DFT results

compound, space group, system, theory, remark, result
PtNi4 intermetallic, "Immm, orthorhombic", -, r2SCAN, -, density of states within about 0.2 eV of the Fermi energy 1.210 states/eV per atom; electron spin polarization in an energy window around EF -73.76 %; highest spin moment of any atom 0.796 Bohr magnetons
Rb6OSe2, "P-3m1, trigonal", -, PBEsol, -, ΔHf -1.0 eV per atom
Na2Cd2PSb, "R3m, rhombohedral", -, LDA, doubtful: it includes the strain energy of another functional's geometry, ΔHf -0.3 eV per atom
Sb2RuFeO6, "Cm, monoclinic", -, CHGNet 0.3.0 (machine-learned potential), doubtful: it relaxed to a cell whose proportions differ from the given one's by over 8%, volume per atom 15 Å³ per atom
Fe2PtNi3, R-3m, -, EAM (force field), -, elastic stiffness c44 49.94 GPa; Poisson's ratio from the Hill-averaged bulk and shear moduli 0.363; aggregate compressional wave velocity VP 4.604 km/s; S-wave velocity of the polycrystalline material 2.137 km/s; Debye temperature (elastic) 319.3 K
magnesium titanium oxide MgTi2O4, "Cmcm, orthorhombic", (001) in-plane biaxial strain of +1.5%, r2SCAN, -, volume per atom 10 Å³ per atom
CdHg2S2Se, "R3m, rhombohedral", (0001) in-plane biaxial strain of -2.25%, WC, -, E_strained − E_unstrained 7.275 meV/atom; average in-plane stress (tensile positive) -1.937 GPa
CaMnAu2, Fm-3m, -, r2SCAN, -, net magnetic moment μ 1.1 μB per atom